Task: estimate the HSE06 result for BiCs2Sb (space group P212121, no. 19).
Answer: lattice thermal conductivity along a at 300 K by the Boltzmann equation in HSE06 0.13 W/(m K), lattice thermal conductivity along b at 300 K by the Boltzmann equation in HSE06 0.27 W/(m K), lattice thermal conductivity along c at 300 K by the Boltzmann equation in HSE06 0.15 W/(m K), free path beyond which half of the heat is carried at 300 K by the Boltzmann equation in HSE06 3.6 nm, mean lattice thermal conductivity with one isotope of each element at 300 K by the Boltzmann equation in HSE06 0.18 W/(m K) and share of the heat-carrying phonons' scattering that is by four-phonon collisions at 300 K by the Boltzmann equation in HSE06 16.9 %